Sr2Zn4GaSn3 in P-4m2, In substituting for Sn (4-fold site), 1 in 12 by r²SCAN -> DOS near EF (about ±0.4 eV) 0.251 states/eV per atom
rhombohedral Ag3PO4 (silver orthophosphate) in R3c by r²SCAN -> computed widest DOS gap near the Fermi level EF 0.950 eV, computed ε(lowest unoccupied) − ε(highest occupied) 0.950 eV
NbVO5 in P-1 by r²SCAN -> cell volume per atom 13.0 A^3/atom
hexagonal Sn3Mg6Sr2 in P-62m by PET-MAD-S 1.6 (machine-learned potential) -> bulk modulus 34 GPa
Tl2ZrBr6 in R-3, sheet, 2 layers by HISS+SOC -> CBM depth below vacuum 3.69 eV
RbBS2, (11-20) film, about 8 Å thick, with Na for the outermost Rb by HSE06 -> computed bandgap energy 3.92 eV
orthorhombic NiMg2S2O2 in Cmmm by PET-OMat-S (machine-learned potential) -> modulus of rigidity (Hill average) 50.63 GPa, Young's modulus (Voigt–Reuss–Hill average) 127.8 GPa, highest Γ-point phonon frequency of the simulation cell 648.8 cm⁻¹, isotropic Poisson ratio (VRH) 0.262, longitudinal sound velocity vl (polycrystalline) 6.711 km s⁻¹, transverse wave speed cT in a polycrystalline solid 3.809 km s⁻¹
orthorhombic WLa2N4(001) slab in Fddd, 6.6 Å thin film by r2SCAN+SOC -> CBM depth below vacuum 3.43 eV
tetragonal ordered Mg0.2Hg0.4Zn0.4Se in I-4m2, Cu atom occupying a Zn lattice site, 1 out of 10 by PBEsol (remark: doubtful: the moment doesn't fit the electron count, so bands are partly filled on this k-mesh) -> net spin magnetic moment per cell 0.569 μ_B, largest on-site spin moment 0.139 μ_B
trigonal In9AgNi5 in P31m, Cd atom occupying an In lattice site (next to 1 Ag, 6 In and 4 Ni), with 5.56% cadmium by WC -> DOS near EF (about ±0.4 eV) 0.335 states/eV per atom
tetragonal Ga3Ta5(101) slab in I4/mcm, 11.3 Å thin film by HSE12s (remark: doubtful: it includes the strain energy of another functional's geometry) -> specific surface energy 2.48 J/m^2
rhombohedral ordered Cd0.25Zn0.75Se0.75Te0.25 in R3m by LC-ωPBE -> computed widest DOS gap near the Fermi level EF 6.239 eV, computed ε(lowest unoccupied) − ε(highest occupied) 6.239 eV
monoclinic ordered MgZr0.5Ti0.5N2 in P2/m, neutral Zr-site vacancy, 48-site supercell, all Δμ = 0 relative to the elemental phases by PBEsol (remark: doubtful) -> energy of formation 10.61 eV
tetragonal Ir8Ta(100) slab in I4/mmm, 8.2 Å thin film by r²SCAN -> mean nearest-neighbour (NN) spacing 2.627 Å, slab thickness between the outermost nuclei 6.677 Å, shortest interatomic distance 2.590 Å
Mn4CuS8 in F-43m, (001) surface, 9.2 Å film by HSE06 (remark: not the ground state) -> net magnetization 1.00 μ_B/atom
CsYbS2 in R-3m, (11-20) surface, 7.9 Å film by HSE12s (remark: 4f levels left out) -> CBM depth below vacuum 1.45 eV
rhombohedral AgBC4PN3 in R3m by HSE06 -> formation energy from the elements 0.43 eV atom⁻¹
Pt5B2 in C2/c, (110) surface, 9.0 Å film by PBEsol -> DOS near EF (about ±0.2 eV) 0.391 states/eV per atom
hexagonal In2Pt3Mg3 in P63/mcm by r2SCAN-L -> DOS near EF (about ±0.4 eV) 0.357 states/eV per atom
cubic Mg6SiO8 in Fm-3m, Sb atom occupying a Mg lattice site, 1 out of 12 by LDA (remark: doubtful: it includes the strain energy of another functional's geometry) -> substitution energy 8.70 eV
rhombohedral AlCu5Co(11-20) slab in R3m, 5.1 Å thin film by r2SCAN+rVV10 -> spin polarisation in the vicinity of the Fermi level -21.45 %, largest on-site spin moment 2.097 μ_B
AlNaP2Se6, 2D slab by rev-vdW-DF2 -> ionization potential 6.31 eV
RhNiCu2 in R-3m, (11-20) surface, 5.1 Å film by PBEsol -> DOS near EF (about ±0.2 eV) 1.293 states/eV per atom, spin polarisation in the vicinity of the Fermi level -50.52 %, largest on-site spin moment 0.833 μ_B
trigonal WZrC2 in P3, Hf atom occupying a Zr lattice site (6-fold site), 1 out of 9 by AM05 (remark: doubtful: it includes the strain energy of another functional's geometry) -> substitution energy -0.22 eV